DFT results

According to r²SCAN+rVV10, the reaction Ga* + 3 F* + 2 NH3(g) → Ga vacancy + GaF(NH2)2(g) + 2 HF(g) at a top Ga atom (originally bonded to 5 F) on (011̄2) GaF₃ at the fivefold site (2.01 nm² supercell) (remark: this method missed its lab check on which materials etch) has an overall reaction energy, normalized per atom removed of 5.51 eV.
According to HSE06-D3(BJ)//r²SCAN+rVV10, the reaction Al* + 3 F* + CH3CN(g) → Al vacancy + AlF3(CH3CN)(g) at a top Al atom (originally bonded to 6 F) on 6-fold site of α-AlF₃(011̄2) (1.92 nm² supercell) (remark: not checked against measurements) has an overall reaction energy, normalized per atom removed of 3.87 eV.
According to RPBE//r²SCAN+rVV10, the reaction Zr* + 4 F* + 4 Zn(C2H5)2(g) → Zr vacancy + Zr(C2H5)4(g) + 4 ZnF(C2H5)(g) at a top Zr atom (originally bonded to 6 F) on β-ZrF₄(1̄11) slab (1.80 nm² supercell) (remark: r2SCAN+rVV10 missed its lab check on which materials etch) has an overall reaction energy, normalized per atom removed of 5.75 eV.
At the rev-vdW-DF2//r²SCAN+rVV10 level, the reaction Sn* + 4 F* + 2 NH3(g) → Sn vacancy + SnF4(NH3)2(g) at a top Sn atom (originally bonded to 6 F) on SnF₄(001) surface (1.65 nm² supercell) (remark: not checked against measurements) shows an overall reaction energy, normalized per atom removed of 1.04 eV.
At the HSE06-D3(BJ)//r²SCAN+rVV10 level, the reaction Zr* + 4 F* + 3 Hdmae(g) → ZrF(dmae)3(g) + 3 HF(g) (dmae = 2-dimethylaminoethoxide) at the added Zr atom (originally bonded to 6 F) on β-ZrF₄(100) with one extra ZrF₄ unit (1.54 nm² supercell) (remark: r2SCAN+rVV10 missed its lab check on which materials etch) shows an overall reaction energy, normalized per atom removed of 1.81 eV.
According to rev-vdW-DF2//r²SCAN+rVV10, the etch reaction 1/2 Al2O3(s) + 3 HCl(g) + PEt3(g) → AlCl3(PEt3)(g) + 1.5 H2O(g) of Al₂O₃ (bulk) (space group R-3c) (remark: only r2SCAN+rVV10 has a lab check's verdict) has an overall reaction energy, normalized per atom removed of -0.26 eV.
According to ωB97M-V//r²SCAN+rVV10, the etch reaction CuCl(s) + H(Me2amd)(g) → Cu(Me2amd)(g) + HCl(g) (Me2amd = N,N'-dimethylacetamidinate) of CuCl (bulk) (space group F-43m) (remark: only r2SCAN+rVV10 has a lab check's verdict) has an overall reaction energy, normalized per atom removed of 3.35 eV.
At the ωB97M-V//r²SCAN+rVV10 level, the reaction Ca* + 2 F* + 2 SiI4(g) → Ca vacancy + CaI2(g) + 2 SiFI3(g) at a top Ca atom (originally bonded to 7 F) on CaF₂(111) surface (1.52 nm² supercell) (remark: r2SCAN+rVV10 missed its lab check on which materials etch) shows an overall reaction energy, normalized per atom removed of 4.82 eV.
At the RPBE//r²SCAN+rVV10 level, the etch reaction LaCl3(s) + 3 HCOOH(g) → La(HCOO)3(g) + 3 HCl(g) of LaCl₃ (bulk) (space group P63/m) (remark: only r2SCAN+rVV10 has a lab check's verdict) shows an overall reaction energy, normalized per atom removed of 1.46 eV.
At the r²SCAN+rVV10 level, the reaction Sn* + 4 F* + 2 CH3CN(g) → Sn vacancy + SnF4(CH3CN)2(g) at a top Sn atom (originally bonded to 5 O and 1 F) on SnO₂(110) (rutile, fluorinated, F coverage 9.3 nm⁻²) (1.29 nm² supercell) (remark: not checked against measurements; sensitive to the slab's thickness) shows an overall reaction energy, normalized per atom removed of 4.50 eV.
According to rev-vdW-DF2//r²SCAN+rVV10, the reaction Zr* + 4 F* + 3 HBr(g) → Zr vacancy + ZrFBr3(g) + 3 HF(g) at a top Zr atom (originally bonded to 6 F; already out on the surface, 6.4 Å from its lattice site) on F-covered monoclinic ZrO₂(1̄11), 18.0 F atoms/nm² (surface: rebuilt, cell area: 1.33 nm²) (remark: r2SCAN+rVV10 missed its lab check on which materials etch; the surface has many rebuilt forms, and lower ones may exist; the surface is metastable, as it has a lower form) has an overall reaction energy, normalized per atom removed of 2.67 eV.
At the HSE06-D3(BJ)//r²SCAN+rVV10 level, the reaction Hf* + 4 F* + N2H4(g) → Hf vacancy + HfF4(N2H4)(g) at a top Hf atom (originally bonded to 6 F) on HfF₄(100) surface (1.52 nm² supercell) (remark: not checked against measurements) shows an overall reaction energy, normalized per atom removed of 2.19 eV.